DFT results

Calculations on v_{Hg}⁰ in ordered HgSe₀.₇₅S₀.₂₅ [No. 154] (Hg-rich limit) with r²SCAN+rVV10 yield an energy of formation of 2.2 eV.